* Ti4C2TeSe (P-6m2): r2SCAN mass density 6.146 g/cm³, average nearest-neighbor distance 2.320 Å, cell parameter a 3.308 Å, c lattice constant 12.03 Å, average Ti-site bond length (3 nearest neighbors) 2.186 Å
* Rb3Na3Cd6AsP5 (P31m): HSE06 mass density 4.277 g/cm³, average nearest-neighbor distance 2.838 Å, cell parameter a 7.669 Å, c lattice constant 9.374 Å, average Na-site bond length (12 nearest neighbors) 3.229 Å
* CoMn2NbO6 (P1): HSE06 mass density 5.375 g/cm³, average nearest-neighbor distance 1.937 Å, cell parameter a 5.078 Å, lattice constant b 5.175 Å, c lattice constant 5.506 Å, average Co-site bond length (6 nearest neighbors) 2.174 Å
* LiSeO2F (P2_1/m): HSE06 mass density 3.113 g/cm³, average nearest-neighbor distance 1.742 Å, cell parameter a 3.787 Å, lattice constant b 5.908 Å, c lattice constant 6.767 Å, conventional-cell β 105.3 deg
* SnTi2Se6 (C2/m): r2SCAN+D3(BJ) mass density 5.268 g/cm³, average nearest-neighbor distance 2.558 Å, cell parameter a 16.35 Å, lattice constant b 3.652 Å, c lattice constant 7.524 Å, conventional-cell β 105.0 deg
* CaScSn6 (P4/mmm): r2SCAN mass density 6.503 g/cm³, average nearest-neighbor distance 3.257 Å, cell parameter a 4.688 Å, c lattice constant 9.263 Å, average Sn-site bond length (12 nearest neighbors) 3.302 Å
* LaCuS3 (R-3c): r2SCAN mass density 5.059 g/cm³, average nearest-neighbor distance 2.488 Å, cell parameter a 6.908 Å, c lattice constant 14.23 Å, average S-site bond length (2 nearest neighbors) 2.388 Å
* CaRhS3 (Cmcm): r2SCAN mass density 4.336 g/cm³, average nearest-neighbor distance 2.477 Å, cell parameter a 3.623 Å, lattice constant b 11.26 Å, c lattice constant 8.981 Å, average S-site bond length (2 nearest neighbors) 2.387 Å
* MgCu4Sn-type MgLaNi4, (001) plane strained biaxially by -3%: r2SCAN mass density 7.665 g/cm³, average nearest-neighbor distance 2.539 Å, shortest Mg–neighbor distance in the first coordination shell 2.852 Å, distance from magnesium to the furthest atom in its first coordination sphere 3.040 Å, relative change in the (001) interplanar spacing 3.593 %
* ordered CsCaAs0.25P0.25Sb0.5 (Aem2): r2SCAN mass density 3.592 g/cm³, average nearest-neighbor distance 3.278 Å, cell parameter a 10.61 Å, lattice constant b 10.61 Å, c lattice constant 17.11 Å
* LiTiRhSn (F-43m): PBEsol mass density 7.615 g/cm³, average nearest-neighbor distance 2.695 Å, cell parameter a 6.224 Å, average Ti-site bond length (8 nearest neighbors) 2.695 Å
* Ta2WFe (P4/mmm), ferromagnetic (110) planes stacked antiferromagnetically: PBEsol mass density 16.38 g/cm³, average nearest-neighbor distance 2.690 Å
* Mn3GeTe4 (I-42m): r2SCAN (remark: not the ground state) mass density 4.655 g/cm³, average nearest-neighbor distance 2.768 Å, cell parameter a 6.439 Å, c lattice constant 12.87 Å, average Mn-site bond length (4 nearest neighbors) 2.754 Å
* B20 PtAl (P2_13), -0.8% axial strain in the [001] direction: r2SCAN mass density 12.74 g/cm³, average nearest-neighbor distance 2.587 Å, shortest Pt–neighbor distance in the first coordination shell 2.587 Å, distance from platinum to the furthest atom in its first coordination sphere 2.622 Å, average lateral strain 0.253 % [measured: unstrained PtAl (P213): density 12.8 g/cm³ (X-ray)]
* Fe5Pb2Ge (I4/mmm): PBEsol mass density 11.12 g/cm³, average nearest-neighbor distance 2.653 Å, cell parameter a 5.956 Å, c lattice constant 6.454 Å, average Pb-site bond length (8 nearest neighbors) 2.653 Å
* Ti6Ga2C (Fm-3m): PBEsol mass density 5.464 g/cm³, average nearest-neighbor distance 2.249 Å, cell parameter a 8.109 Å, average first-shell bond length around the Ti site 2.073 Å
* Cs2Rb2AuBr2Cl (P2/m): HSE06 mass density 3.792 g/cm³, average nearest-neighbor distance 3.529 Å, cell parameter a 8.719 Å, lattice constant b 5.044 Å, c lattice constant 8.742 Å, conventional-cell β 109.2 deg
* Cr6WSi (Pm-3): r2SCAN mass density 8.978 g/cm³, average nearest-neighbor distance 2.275 Å, cell parameter a 4.593 Å, average Cr-site bond length (14 nearest neighbors) 2.670 Å
* B5N2P2Sb (R3m): r2SCAN mass density 4.194 g/cm³, average nearest-neighbor distance 1.775 Å, cell parameter a 3.065 Å, c lattice constant 38.79 Å, average first-shell bond length around the B site 1.823 Å
* L10 NiFe: r2SCAN mass density 8.526 g/cm³, average nearest-neighbor distance 2.506 Å, cell parameter a 2.511 Å, c lattice constant 3.537 Å, d_min(Ni–any atom) 2.506 Å [measured: a = 2.533, c = 3.582 Å (tetrataenite, X-ray diffraction); NiFe (tetrataenite, P4/mmm): density 8.275 g/cm³ (calculated from cell)]
* PbMg2Se2Te (P3m1): r2SCAN mass density 5.948 g/cm³, cell parameter a 4.109 Å, average Mg-site bond length (6 nearest neighbors) 2.840 Å
* Sr2RuAgZn6 (C2/m): r2SCAN mass density 5.849 g/cm³, average nearest-neighbor distance 2.620 Å, cell parameter a 11.15 Å, lattice constant b 6.701 Å, c lattice constant 6.867 Å, conventional-cell β 120.8 deg
* CTe2 (P4_2/mnm): HSE06+D3 mass density 3.659 g/cm³, average nearest-neighbor distance 1.896 Å, cell parameter a 7.075 Å, c lattice constant 4.846 Å, average first-shell bond length around the Te site 1.896 Å
* Sr2CaNP (Imma): PBEsol mass density 3.688 g/cm³, average nearest-neighbor distance 2.550 Å, cell parameter a 7.065 Å, lattice constant b 9.283 Å, c lattice constant 7.149 Å, average P-site bond length (11 nearest neighbors) 3.409 Å
* PuPt3 (P4/mmm): PBEsol (remark: not the ground state) mass density 20.02 g/cm³, average nearest-neighbor distance 2.893 Å, cell parameter a 4.092 Å, c lattice constant 4.108 Å, average Pt-site bond length (12 nearest neighbors) 2.897 Å
* Cr3Te2Se2 (C2/m): r2SCAN mass density 5.908 g/cm³, average nearest-neighbor distance 2.621 Å, cell parameter a 12.62 Å, lattice constant b 3.742 Å, c lattice constant 6.833 Å, conventional-cell β 97.43 deg
* Ag4CuAl5 (P4/mmm): r2SCAN mass density 6.638 g/cm³, average nearest-neighbor distance 2.765 Å, cell parameter a 2.865 Å, c lattice constant 19.20 Å, average Ag-site bond length (8 nearest neighbors) 2.845 Å
* Fe14AlSn (Cmmm): PBEsol mass density 8.317 g/cm³, average nearest-neighbor distance 2.426 Å, cell parameter a 5.813 Å, lattice constant b 7.990 Å, c lattice constant 7.974 Å, average Sn-site bond length (8 nearest neighbors) 2.519 Å
* rocksalt GeSe: r2SCAN+rVV10 mass density 5.761 g/cm³, average nearest-neighbor distance 2.796 Å, cell parameter a 5.591 Å, d_min(Ge–any atom) 2.796 Å [measured: a = 5.73 Å (high-temperature cubic B1); GeSe (orthorhombic, Pnma): density 5.52 g/cm³]
* NaUS4 (R-3m): PBEsol mass density 4.911 g/cm³, average nearest-neighbor distance 2.594 Å, cell parameter a 4.715 Å, c lattice constant 20.51 Å, average first-shell bond length around the S site 2.678 Å
* ordered In0.625Ga0.375P (C2/m): r2SCAN mass density 5.555 g/cm³, average nearest-neighbor distance 2.605 Å, cell parameter a 13.13 Å, lattice constant b 7.595 Å, c lattice constant 6.550 Å, conventional-cell β 109.3 deg
* Ti5Se6 (R-3m): r2SCAN+rVV10 mass density 5.634 g/cm³, average nearest-neighbor distance 2.560 Å, cell parameter a 3.653 Å, c lattice constant 54.55 Å, average Ti-site bond length (6 nearest neighbors) 2.598 Å